Calculations on triclinic Ca$_7$Sc$_2$O$_{10}$ in P-1, No. 2 (ion: Ca, by: vacancy, directions: 1) with a learned potential (on structures that it relaxed and DFT didn't) yield a MLIP migration energy for vacancy-mediated Ca diffusion along the most favorable pathway of 1.13 eV.